DFT results

Q: What does RPBE on r²SCAN geometries give for Mg on Ti's site at the top of the slip by 1/3[-12-10] on (10-10) in Ti (P63/mmc) (remark: not checked against measurements)?
A: The E_seg at the site nearest the fault plane, negative for binding is -0.093 eV and the segregation energy at the lowest-energy site near the fault (negative = bound) is -0.084 eV.

Task: estimate the r²SCAN+rVV10 on rescaled rev-vdW-DF2 geometries result for Al-terminated NiAl(100) with one Al atom in the surface plane replaced by Sb (remark: the same calculation in rev-vdW-DF2 missed its lab check on pure metals; run without spin, though it may be magnetic; metastable, as the impurity lies lower away from the site).
Answer: solute segregation energy (zero at the corresponding site 5.7 Å deep, negative where this site is more stable) -2.43 eV